{"formula": "densified amorphous SiO2", "case": "reaction Si-O + HF → Si-F + H-O of one molecule with one Si-O bond, at one 1.65 Å bond picked for a low transition state, with the attacked Si bonded to 4 O, and the leaving O to 2 Si at an angle of 123° to the bond, in the product", "xc": "r2SCAN+rVV10", "remark": "the glass is a bond-switching model", "Si···O separation of the attacked centre and the leaving atom [angstrom]": 2.63, "d(Si–F) between the attacked atom and the F from the molecule [angstrom]": 1.59, "r(F_mol···H_transferred) [angstrom]": 2.56, "leaving O–transferred H separation [angstrom]": 0.97}